Computed values

Ti₆CoCu (100) [I4/mmm], 10.5 Å thick film by r2SCAN+rVV10 => surface energy 2.1 J/m²
Se [Cmcm], (010) surface, 7.8 Å film by HSEsol (remark: doubtful: it includes the strain energy of another functional's geometry) => surface energy 0.3 J/m²; vs experimental value: Se (P3121): mean surface energy = 0.291 J/m² (sessile drop)
Nb [Fd-3m], (111) surface, 6.6 Å film by r2SCAN => surface energy 2.5 J/m²; vs experimental value: Nb (Im-3m): mean surface energy = 2.1 J/m² (high temperature, near melting point)
Lu₄Hf₃O₁₂ (100) [P1̄], 12.0 Å thick film by r2SCAN => surface energy 1.6 J/m²